DFT results

According to rev-vdW-DF2, an ordered monolayer of the carboxylic acid C9H18O2 (R-COOH → RCOO* + ½ H2, R = octyl) on pristine Mo(110) (4.77 molecules per nm², 1 per cell) (remark: a carboxylate has bent over, and binds through its carbon too) has a number of gauche defects in the tails of 0 per cell, a mean number of surface anchoring bonds of 6 per molecule, a mean bond length between adsorbate O and surface Mo of 2.17 angstrom and a mean bond length between adsorbate C and surface Mo of 2.46 angstrom.